DFT results

According to rev-vdW-DF2, the transition state for inward diffusion of N at RhAl(110) with mixed Al/Rh termination (5.3 atoms of N per nm² adsorbed (4 per cell), weakest-bound atom between its most favourable site at most 2.15 Å below the surface and its most favourable site 2.15–4.3 Å below, the others remaining on the surface) has a vertical offset of N above the highest atoms of the clean substrate of -2.43 Å, a shortest N–Al distance of 1.81 Å, a shortest N–Rh distance of 2.04 Å, a distance d_N–N to the nearest neighbouring N of the overlayer of 3.58 Å and a Bader charge on N of -1.57 e.